Calculations on a surface Al atom (bonded to 6 Ru and 4 Al, and to Al of the adsorbate; 0.1 Å below the adsorbate-free surface's top heavy atom) beside intact adsorbed AlMe2Cl on bare RuAl(110) (coverage 1.00 per nm²) with r2SCAN on r2SCAN+rVV10 geometries (remark: at best metastable, as a reacted form is lower) yield a Bader charge of Al (ground state) of 1.77 e and a Bader charge of Al (with the core hole, counting its charge) of 0.16 e.

With r2SCAN meta-GGA, we obtain for the C-O pair (C_Al–O_i) in sapphire (Al2O3) (charge +1, atom: Al with 5 O at 1.81 to 1.94 Å, 3.8 Å from the defect) a Bader charge of Al (ground state) of 2.50 e and a change in the Bader charge of Al (from the perfect crystal) of -0.01 e.

Calculations on Si replacing N (SiN) in AlN (in the q = -1 charge state) with r2SCAN meta-GGA yield a Bader charge of Al (mean over 4 atoms 2.2 Å from the defect's centre) of 2.30 e, a Bader charge of Al (one atom 2.9 Å from the defect's centre) of 2.40 e and a Bader charge of N (mean over 10 atoms 3.2 Å from the defect's centre) of -2.41 e.